crystal & system & theory & remark & energetically favoured defect charge with the Fermi level at the VB edge of bixbyite-type In$_2$O$_3$ [e] & stable charge state with the Fermi level at the conduction band minimum of bixbyite In$_2$O$_3$ [e] \\
\hline
oxygen vacancy complexed with nitrogen in the vicinity of the interface of amorphous Al$_2$O$_3$ with bixbyite-type In$_2$O$_3$(001) & site in bixbyite In$_2$O$_3$, depth 2.4 Å, origin at interface 1 & TASK & one site in one model; shallow levels aren't counted & 3 & -1 \\